First-principles data

Q: What does HSE06 give for the As_{N} defect in beta-Si3N4 (charge -1, spin 1/2, on the N site with 3 Si at a mean 1.74 Å, about C1 symmetry, nucleus: Si with 3 N at 1.75 to 1.77 Å, 1 As at 2.25 Å and 1 Si at 2.44 Å, with the most spin) (remark: this charge is never the stable one; the isotropic part lacks core polarization)?
A: The isotropic ²⁹Si hyperfine coupling a is -299 MHz and the axial ²⁹Si hyperfine coupling b (A∥ = a + 2b) is -34.7 MHz.